Computed values

| formula | system | method | remark | reaction energy (each species adsorbed separately) [eV] |
|---|---|---|---|---|
| the reaction Ni(tmeda)* → Ni(CH3N(CH3)CH2CHN(CH3)CH3)* + H* on Ni/Si-terminated NiSi(010) (axes b < a < c) | tmeda: tetramethylethylenediamine | optB88-vdW//rev-vdW-DF2 | this method puts whole depositions too far uphill | -0.46 |
| elementary step Mo(HBr)(NH2)Br* → Mo(NH2)Br* + HBr* on the Mo/N termination of β-Mo2N(001) | - | r²SCAN+rVV10//rev-vdW-DF2 | this method puts whole depositions too far uphill; the program warned about an electronic state | -0.03 |